DFT results

When a Si atom (bonded to 4 Si at 2.35 to 2.43 Å; 0.5 Å into the Si from the interface) in a stack of SiO₂-on-Si(001) system compressed by 1.5% along both in-plane axes is calculated with HSE06 ΔSCF (remark: atoms' shifts narrowly missed their lab check; one small model of the interface; the frozen core made Si's shifts 12% too large in test molecules), the core-level Si 2p binding-energy shift (relative to the mean line inside the Si) is 0.16 eV.